compound & case & method & remark & result \\
\hline
the reaction Ti(NH3)F4* → Ti(NH3)F3* + F* on N/Ti-terminated TiN(100) & - & harmonic transition-state theory on rev-vdW-DF2 & this method missed its lab check on barriers; a lower minimum than the products' lies just after the saddle & log10 of the reverse rate coefficient in s⁻¹ per surface site at 300 °C, for unit coverages of the reacting species 8.2 \\
the reaction RuO(C6H6)* → Ru(C6H6)* + O* on Ru(10-15) & - & harmonic transition-state theory on RPBE//rev-vdW-DF2 & the barrier may be too low, as DFT didn't follow the whole path & log10 of the reverse rate coefficient in s⁻¹ per surface site at 300 °C, for unit coverages of the reacting species 4.2 \\
reaction HCl* → Cl* + H* on Si/Ti-terminated C54-TiSi2(131) (axes a < b < c) & - & harmonic transition-state theory on r2SCAN+rVV10//rev-vdW-DF2 & the same calculation in rev-vdW-DF2 missed its lab check on barriers; probably too high; no saddle, as the path falls straight to the products; a reactant or product has no intact minimum & log10 of the reverse rate coefficient in s⁻¹ per surface site at 300 °C, for unit coverages of the reacting species 0.4 \\
the reaction NH3* + O* → NH2* + OH* on Cu(111) & - & harmonic transition-state theory on RPBE//rev-vdW-DF2 & - & log10 of the reverse rate coefficient in s⁻¹ per surface site at 300 °C, for unit coverages of the reacting species 10.4 \\
the reaction NH2* + NH* → NH3* + N* on Mo/N-terminated β-Mo2N(001) & - & harmonic transition-state theory on r2SCAN+rVV10//rev-vdW-DF2 & the same calculation in rev-vdW-DF2 missed its lab check on barriers; the program warned about an electronic state & log10 of the reverse rate coefficient in s⁻¹ per surface site at 300 °C, for unit coverages of the reacting species 6.0 \\
dissociation of adsorbed HCOOH into adsorbed CHOH and O on O-precovered Mo(110) (6.2 O atoms per nm²) & 1.12 nm² cell & harmonic transition-state theory on rev-vdW-DF2 & this method missed its lab check on clean surfaces' barriers; the barrier may be too high, as the path starts above the reactants' lowest state & log10 of the reverse rate coefficient in s⁻¹ per surface site at 300 °C, for unit coverages of the reacting species 0.2 \\
the reaction SiH3I* → SiH3* + I* on Si-terminated tetragonal WSi2(112) & - & harmonic transition-state theory on RPBE//rev-vdW-DF2 & - & log10 of the reverse rate coefficient in s⁻¹ per surface site at 300 °C, for unit coverages of the reacting species -2.1; log10 of the reactive sticking probability at 300 °C -6.9 \\
reaction Pt(cyclo[CH2CH2CHCHCH2CHCHCH])* → Pt* + cyclo[CH2CH2CHCHCH2CHCHCH]* on Si-terminated PtSi(011) (axes b < a < c) & - & harmonic transition-state theory on optB88-vdW//rev-vdW-DF2 & the same calculation in rev-vdW-DF2 missed its lab check on barriers; the surface itself rearranges; a much lower path may exist; no saddle, and the path may rise further & log10 of the reverse rate coefficient in s⁻¹ per surface site at 300 °C, for unit coverages of the reacting species 9.3 \\
the reaction Si3H8* → SiH3SiH2* + SiH3* on Si-terminated IrSi(011) (axes b < a < c) & - & harmonic transition-state theory on RPBE//rev-vdW-DF2 & an adsorbate has partly split; it probably has a faster way to split; only an estimate, as no saddle converged & log10 of the reverse rate coefficient in s⁻¹ per surface site at 300 °C, for unit coverages of the reacting species -11.4 \\
reaction cyclo[CH2CH2CHCHCH]* → CpH* + H* on Si-terminated tetragonal MoSi2(112) & - & harmonic transition-state theory on r2SCAN+rVV10//rev-vdW-DF2 & the same calculation in rev-vdW-DF2 missed its lab check on barriers & log10 of the reverse rate coefficient in s⁻¹ per surface site at 300 °C, for unit coverages of the reacting species 2.8 \\
CN* → C* + N* on Co/Si-terminated CoSi(100) & - & harmonic transition-state theory on optB88-vdW//rev-vdW-DF2 & the same calculation in rev-vdW-DF2 missed its lab check on barriers; the surface itself rearranges & log10 of the reverse rate coefficient in s⁻¹ per surface site at 300 °C, for unit coverages of the reacting species 1.4 \\
CoH(PF$_{3}$)$_{4}$* → CoH(PF$_{3}$)$_{3}$* + PF$_{3}$* on Si-terminated CoSi$_{2}$(111) & - & harmonic transition-state theory on RPBE//rev-vdW-DF2 & - & log10 of the reverse rate coefficient in s⁻¹ per surface site at 300 °C, for unit coverages of the reacting species -6.1; log10 of the reactive sticking probability at 300 °C -21.9 \\
loss of one F atom from adsorbed SiH$_{3}$F to the Ni/Si-terminated NiSi(111) surface, leaving SiH$_{3}$* and F* & - & harmonic transition-state theory on RPBE//rev-vdW-DF2 & - & log10 of the reverse rate coefficient in s⁻¹ per surface site at 300 °C, for unit coverages of the reacting species -5.4; log10 of the reactive sticking probability at 300 °C -11.5 \\
step MoO$_{2}$Cl$_{2}$* + Si* → MoO$_{2}$Cl* + SiCl* on Mo$_{5}$Si$_{3}$(110) with Si termination & - & harmonic transition-state theory on RPBE//rev-vdW-DF2 & - & log10 of the reverse rate coefficient in s⁻¹ per surface site at 300 °C, for unit coverages of the reacting species 4.6 \\
elementary step AlH$_{2}$(N(CH$_{3}$)$_{3}$)* → AlH(N(CH$_{3}$)$_{3}$)* + H* over the Al/Co-terminated CoAl(110) slab & - & harmonic transition-state theory on r2SCAN+rVV10//rev-vdW-DF2 & the same calculation in rev-vdW-DF2 missed its lab check on barriers; the slab's lower magnetic state isn't used & log10 of the reverse rate coefficient in s⁻¹ per surface site at 300 °C, for unit coverages of the reacting species 9.7 \\
reaction AlCpCl* → Al(Cp)* + Cl* on Al-terminated RuAl(100) & - & harmonic transition-state theory on RPBE//rev-vdW-DF2 & a lower minimum than the products' lies just after the saddle & log10 of the reverse rate coefficient in s⁻¹ per surface site at 300 °C, for unit coverages of the reacting species 8.9 \\